Computed values

| Crystal | Symmetry | Functional | V/N [Å3/atom] |
|---|---|---|---|
| ordered Cd$_{0.25}$Hg$_{0.75}$I$_{0.5}$Br$_{1.5}$ | Pmm2, No. 25 | LDA | 32.5 |